Calculated properties

r2SCAN gives the strontium platinum germanide Sr$_3$Pt$_2$Ge$_2$ (Immm, #71) an average QTAIM atomic volume of Sr of 20.7 Å3, an average QTAIM atomic volume of Pt of 37.4 Å3 and an average QTAIM atomic volume of Ge of 24.4 Å3.
r2SCAN gives RhPt$_3$Zn$_4$ intermetallic (P4/mmm, #123) an average QTAIM atomic volume of Rh of 16.1 Å3, an average QTAIM atomic volume of Pt of 18.3 Å3 and an average QTAIM atomic volume of Zn of 10.0 Å3.
r2SCAN+rVV10 predicts that the lanthanum tin antimonide La$_5$Sn$_2$Sb$_2$ (Cmce, #64) has an average QTAIM atomic volume of La of 26.0 Å3, an average QTAIM atomic volume of Sn of 39.0 Å3 and an average QTAIM atomic volume of Sb of 44.4 Å3.
r2SCAN+rVV10 gives RbAsSe$_2$ (C2/c, #15) an average QTAIM atomic volume of Rb of 29.8 Å3, an average QTAIM atomic volume of As of 24.7 Å3 and an average QTAIM atomic volume of Se of 38.1 Å3.
r2SCAN+rVV10 gives indium monofluoride (Pnma, #62) an average QTAIM atomic volume of In of 24.1 Å3 and an average QTAIM atomic volume of F of 13.7 Å3.
r2SCAN+U+rVV10 gives FeSb$_2$F$_{12}$ (P$\bar{1}$, #2) an average QTAIM atomic volume of Fe of 9.5 Å3, an average QTAIM atomic volume of Sb of 8.3 Å3 and an average QTAIM atomic volume of F of 14.1 Å3.
r2SCAN+rVV10 gives the indium zirconium bromide In$_2$ZrBr$_6$ (P2$_1$/c, #14) an average QTAIM atomic volume of In of 30.0 Å3, an average QTAIM atomic volume of Zr of 12.6 Å3 and an average QTAIM atomic volume of Br of 35.7 Å3.
r2SCAN+rVV10 gives Be(NO$_3$)$_2$·4H$_2$O (I$\bar{4}$2d, #122) an average QTAIM atomic volume of N of 5.5 Å3, an average QTAIM atomic volume of H of 1.5 Å3, an average QTAIM atomic volume of Be of 1.3 Å3 and an average QTAIM atomic volume of O of 16.7 Å3.
r2SCAN+rVV10 gives the cesium manganese neptunium sulfide Cs$_2$MnNp$_2$S$_6$ (C2/m, #12) an average QTAIM atomic volume of Cs of 36.9 Å3, an average QTAIM atomic volume of Mn of 12.4 Å3, an average QTAIM atomic volume of Np of 19.0 Å3 and an average QTAIM atomic volume of S of 31.4 Å3.
r2SCAN+rVV10 predicts that the magnesium titanium telluride MgTi$_4$Te$_8$ (R$\bar{3}$m, #166) has an average QTAIM atomic volume of Mg of 6.5 Å3, an average QTAIM atomic volume of Ti of 11.3 Å3 and an average QTAIM atomic volume of Te of 38.4 Å3.
r2SCAN gives the vanadium ruthenium germanide V$_3$Ru$_4$Ge (R$\bar{3}$m, #166) an average QTAIM atomic volume of V of 9.2 Å3, an average QTAIM atomic volume of Ru of 16.7 Å3 and an average QTAIM atomic volume of Ge of 12.5 Å3.
r2SCAN predicts that Zn$_2$GaAsO$_6$ (C2/c, #15) has an average QTAIM atomic volume of Zn of 10.2 Å3, an average QTAIM atomic volume of Ga of 7.1 Å3, an average QTAIM atomic volume of As of 6.0 Å3 and an average QTAIM atomic volume of O of 11.9 Å3.
r2SCAN gives Au$_2$TaAl intermetallic (P4mm, #99) an average QTAIM atomic volume of Au of 20.3 Å3, an average QTAIM atomic volume of Ta of 17.5 Å3 and an average QTAIM atomic volume of Al of 8.9 Å3.
r2SCAN predicts that ScZr$_2$Ag intermetallic (Cm, #8) has an average QTAIM atomic volume of Sc of 13.6 Å3, an average QTAIM atomic volume of Zr of 23.4 Å3 and an average QTAIM atomic volume of Ag of 26.3 Å3.
r2SCAN+U predicts that In$_2$NpBr$_4$Cl$_2$ (C2/m, #12) has an average QTAIM atomic volume of In of 35.1 Å3, an average QTAIM atomic volume of Np of 19.1 Å3, an average QTAIM atomic volume of Br of 39.2 Å3 and an average QTAIM atomic volume of Cl of 33.5 Å3.
r2SCAN gives Ta$_6$Mo$_5$Au intermetallic (Immm, #71) an average QTAIM atomic volume of Ta of 15.2 Å3, an average QTAIM atomic volume of Mo of 17.7 Å3 and an average QTAIM atomic volume of Au of 21.6 Å3.
r2SCAN gives KAu(SeO$_4$)$_2$ (C2/m, #12) an average QTAIM atomic volume of K of 20.6 Å3, an average QTAIM atomic volume of Au of 17.7 Å3, an average QTAIM atomic volume of Se of 8.2 Å3 and an average QTAIM atomic volume of O of 15.6 Å3.
r2SCAN gives TaNb$_{12}$Al$_3$ intermetallic (Pmmm, #47) an average QTAIM atomic volume of Ta of 19.9 Å3, an average QTAIM atomic volume of Nb of 17.9 Å3 and an average QTAIM atomic volume of Al of 15.9 Å3.
r2SCAN gives sodium thallide (P6$_3$/mmc, #194) an average QTAIM atomic volume of Na of 12.2 Å3 and an average QTAIM atomic volume of Tl of 47.1 Å3.
r2SCAN predicts that BaMgPtGa2 (Imm2) has an average QTAIM atomic volume of Ba of 26.0 Å3, an average QTAIM atomic volume of Mg of 7.5 Å3, an average QTAIM atomic volume of Pt of 32.5 Å3 and an average QTAIM atomic volume of Ga of 23.9 Å3.
r2SCAN+rVV10 gives the barium lanthanum sulfide Ba$_9$La$_2$S$_{12}$ (C2/m, #12) an average QTAIM atomic volume of Ba of 27.6 Å3, an average QTAIM atomic volume of La of 22.2 Å3 and an average QTAIM atomic volume of S of 37.1 Å3.
r2SCAN predicts that MnPt6Sn (P4/mmm) has an average QTAIM atomic volume of Mn of 9.7 Å3, an average QTAIM atomic volume of Pt of 17.0 Å3 and an average QTAIM atomic volume of Sn of 13.4 Å3.
r2SCAN gives the lanthanum zinc oxide La$_2$ZnO$_4$ (Pnma, #62) an average QTAIM atomic volume of La of 19.5 Å3, an average QTAIM atomic volume of Zn of 15.6 Å3 and an average QTAIM atomic volume of O of 16.5 Å3.
r2SCAN+U gives NaCo2F6 (C2/m) an average QTAIM atomic volume of Na of 8.5 Å3, an average QTAIM atomic volume of Co of 8.1 Å3 and an average QTAIM atomic volume of F of 14.8 Å3.